{"compound": "rearranged NH2/NH-functionalized a-Si3N4 surface", "system": "recoil ejection of Si(NH2) from the surface, whole Si(NH2) group kicked along the outward surface normal, 3 Si–N bonds to the surface, group's Si atom 2.25 Å below the topmost atom, 1.16 nm² cell, 0 K", "method": "r²SCAN molecular dynamics", "remark": "not checked against measurements; a learned potential made the glass", "estimated residual outward kinetic energy of Si(NH)(NH2) after escape, for a recoil energy of 15.18 eV [eV]": 0.25, "estimated residual outward kinetic energy of Si(NH)(NH2) after escape, for a recoil energy of 16.01 eV [eV]": 1.07, "estimated residual outward kinetic energy of Si(NH)(NH2) after escape, for a recoil energy of 17.41 eV [eV]": 2.46}